Simulation summary

[r2SCAN + spin-orbit coupling] ordered Sn₀.₇₅Ge₀.₂₅O₂ [#71], free holes: S (900 K, doping 1e+18 cm⁻³) = 701 μV/K, S (900 K, doping 1e+19 cm⁻³) = 503 μV/K, S (900 K, doping 1e+20 cm⁻³) = 308 μV/K, S (900 K, doping 1e+21 cm⁻³) = 138 μV/K
[r2SCAN + spin-orbit coupling] stannite-type SnCdCu₂Te₄, free holes (remark: The undoped crystal's own electrons and holes change the coefficient by 10 μV/K or more up to 10¹⁹ per cm³ at 300 K, up to 10²⁰ at 600 K and up to 10²⁰ at 900 K, and the second set's often at heavier doping and lower temperature too. Those values, of which some even have their sign reversed, hang on the gap, and on giving electrons and holes the same relaxation time. r2SCAN usually makes a gap too narrow. HSE06 gives these bands a gap of 0.51 eV): S (900 K, doping 1e+18 cm⁻³) = -39 μV/K, S (900 K, doping 1e+19 cm⁻³) = -16 μV/K, S (900 K, doping 1e+20 cm⁻³) = 140 μV/K, S (900 K, doping 1e+21 cm⁻³) = 97 μV/K
[r2SCAN + spin-orbit coupling] CaH₄P₂O₈ [#2], free holes (remark: The holes are so heavy that they may hop rather than move in bands, which the calculation assumes): S (900 K, doping 1e+18 cm⁻³) = 852 μV/K, S (900 K, doping 1e+19 cm⁻³) = 654 μV/K, S (900 K, doping 1e+20 cm⁻³) = 455 μV/K, S (900 K, doping 1e+21 cm⁻³) = 257 μV/K
[HSE06] SmF₃ [#62], CB electrons: S (900 K, doping 1e+18 cm⁻³) = -801 μV/K, S (900 K, doping 1e+19 cm⁻³) = -603 μV/K, S (900 K, doping 1e+20 cm⁻³) = -405 μV/K, S (900 K, doping 1e+21 cm⁻³) = -211 μV/K
[HSE06] Bi₂TmO₄Br [#123], CB electrons: S (900 K, doping 1e+18 cm⁻³) = -471 μV/K, S (900 K, doping 1e+19 cm⁻³) = -277 μV/K, S (900 K, doping 1e+20 cm⁻³) = -111 μV/K
[r2SCAN + spin-orbit coupling] InCuSr₂O₃S [#129], CB electrons: S (900 K, doping 1e+18 cm⁻³) = -468 μV/K, S (900 K, doping 1e+19 cm⁻³) = -274 μV/K, S (900 K, doping 1e+20 cm⁻³) = -105 μV/K
[HSE06 + spin-orbit coupling] InBa₂SbSe₅ [#36], free holes: S (900 K, doping 1e+18 cm⁻³) = 650 μV/K, S (900 K, doping 1e+19 cm⁻³) = 452 μV/K, S (900 K, doping 1e+20 cm⁻³) = 256 μV/K, S (900 K, doping 1e+21 cm⁻³) = 73 μV/K
[r2SCAN + spin-orbit coupling] MoSc₆O₁₂ [#148], CB electrons (remark: The electrons are so heavy that they may hop rather than move in bands, which the calculation assumes): S (900 K, doping 1e+18 cm⁻³) = -827 μV/K, S (900 K, doping 1e+19 cm⁻³) = -629 μV/K, S (900 K, doping 1e+20 cm⁻³) = -430 μV/K, S (900 K, doping 1e+21 cm⁻³) = -232 μV/K
[r2SCAN + spin-orbit coupling] NaK₂BP₂ [#12], free holes: S (900 K, doping 1e+18 cm⁻³) = 733 μV/K, S (900 K, doping 1e+19 cm⁻³) = 535 μV/K, S (900 K, doping 1e+20 cm⁻³) = 337 μV/K, S (900 K, doping 1e+21 cm⁻³) = 145 μV/K
[HSE06 + spin-orbit coupling] YP₅ [#11], CB electrons: S (900 K, doping 1e+18 cm⁻³) = -360 μV/K, S (900 K, doping 1e+19 cm⁻³) = -357 μV/K, S (900 K, doping 1e+20 cm⁻³) = -176 μV/K
[HSE06 + spin-orbit coupling] Cu₂Mg₂Ca₃As₄ [#164], CB electrons: S (900 K, doping 1e+18 cm⁻³) = -456 μV/K, S (900 K, doping 1e+19 cm⁻³) = -474 μV/K, S (900 K, doping 1e+20 cm⁻³) = -284 μV/K, S (900 K, doping 1e+21 cm⁻³) = -130 μV/K
[HSE06 + spin-orbit coupling] cubic Na3Sb [Fm-3m], holes: S (900 K, doping 1e+18 cm⁻³) = 563 μV/K, S (900 K, doping 1e+19 cm⁻³) = 516 μV/K, S (900 K, doping 1e+20 cm⁻³) = 323 μV/K, S (900 K, doping 1e+21 cm⁻³) = 152 μV/K